Calculated properties

compound & symmetry & system & method & result \\
\hline
Ca2Ni4Al3Ga & C222 & - & GGA-PBEsol & average DOS within approximately ±0.4 eV of the Fermi level 0.570 states/eV per atom; mixing enthalpy with respect to I4/mmm CaNi2Ga2 and I4/mmm CaNi2Al2 0.028 meV/atom \\
MgLaPdAg & R3m & (11-20) surface, 9.3 Å film & HSE & workfunction 3.42 eV \\